Simulation summary

At the r2SCAN+rVV10 level, the band of the bend of OH bonded to Si (mixed with the Si-O stretch of OH bonded to Si; motion of the slab's own bonds; 2 modes per cell) at the reacting site before the step O-H* + SiMe2(NMe2)2 → O-SiMe(NMe2)2* + CH4 on hydroxylated α-cristobalite SiO2(101) (single silanols, 4.9 OH/nm²) (1.6 nm² cell) (remark: not checked against measurements) shows an IR band intensity per simulation cell (electric field along the surface normal) of 7.5 km/mol.